NaAlSeS in I2_12_12_1 by r²SCAN => m_e* along c 0.27 mₑ, electron mass parallel to the a-axis 0.28 mₑ, electron effective mass along the b axis 0.31 mₑ